formula	space group	functional	result
LiNaSe4Ta2	P-3m1, no. 164	r2SCAN	mean electron mass 0.55 electron masses
BaP2Pt3	C2/m, no. 12	r2SCAN	bulk modulus 113 GPa
C2SSiV4	P-6m2, no. 187	r2SCAN	net moment 0.00 μB per atom
AlNiY	Pnma, no. 62	r2SCAN	mean Bader charge (Y) 1.54 e; mean Bader charge (Ni) -2.20 e; mean Bader charge (Al) 0.66 e
BrInO3Sr2	P4/nmm, no. 129	r2SCAN+rVV10	energy of formation -2.54 eV per atom
BaCaCuTe3	Cmcm, no. 63	r2SCAN+rVV10	plasma frequency 1.92 eV; rms Fermi velocity 2.87 ×10⁵ m/s; resistivity times mean free path 39.8 ×10⁻¹⁶ Ω m²; lowest plasma frequency 1.19 eV; highest plasma frequency 2.58 eV; resistivity times mean free path along best axis 23.0 ×10⁻¹⁶ Ω m²
PTaTi2	Cmcm, no. 63	r2SCAN	elastic constant (C44) 94.0 GPa; elastic constant (C55) 106 GPa; elastic constant (C66) 106 GPa
Bi2MgP2Pt7	I4/mmm, no. 139	r2SCAN	width of hyperbolic range 0.00 eV; mean interband ε2 from 800 to 2500 nm 46
NpRb2S6Sr2	C2/m, no. 12	r2SCAN+rVV10	electron density of states mass 4.3 m_e; effective density of conduction states at 300 K 2.2e+20 per cm³; distance to the next conduction band of its spin 0.04 eV; hole mass 2.6 m_e; hole density of states mass 2.7 m_e; effective density of valence states at 300 K 1.1e+20 per cm³
SrCu5As2	Immm	r2SCAN	field gradient Vzz (Sr) -1.57 ×10²¹ V/m²; field gradient's asymmetry (Sr) 0.84; quadrupole coupling size (Sr) 11.6 MHz; highest NQR line (Sr) 1.82 MHz; field gradient Vzz (As) -1.15 ×10²¹ V/m²; field gradient's asymmetry (As) 0.21
Ag2CaCl6Cs2	C2/m, no. 12	r2SCAN+rVV10	energy above hull 56 meV/atom; cohesive energy 3.48 eV/atom; density 3.65 g/cm³
TiTaMnRu	P4mm	r2SCAN	states at Fermi level with spin-orbit coupling 0.20 per eV per atom; cohesive energy with spin-orbit coupling 5.82 eV/atom
Br6CsLi2Tl	P1, no. 1	r2SCAN+rVV10	hole mass (at 2° from [110]) 1.7 m_e; hole mass (at 3° from the normal to the ab plane) 5.2 m_e; hole mass (at 2° from [1−10]) 5.9 m_e
SrY2Zn6	P6/mmm, no. 191	r2SCAN	electrons per atom (filled shells, Y 4d) 2.6; band centre from the Fermi level (filled shells, Y 4d) -1.78 eV; electrons per atom (filled shells, Zn 3d) 10; band centre from the Fermi level (filled shells, Zn 3d) -7.20 eV
Pb2PoI2	R-3m	r2SCAN+rVV10	electrons per atom (filled shells, Pb 6s) 2.0; band centre from the valence band top (filled shells, Pb 6s) -7.43 eV; electrons per atom (filled shells, Pb 6p) 1.7; electrons per atom (filled shells, Po 6p) 4.4; band centre from the valence band top (filled shells, Po 6p) -1.43 eV; electrons per atom (filled shells, I 5p) 5.2
GaHfN2Ta2	P63/mmc, no. 194	HSE06	calculated band gap 0.00 eV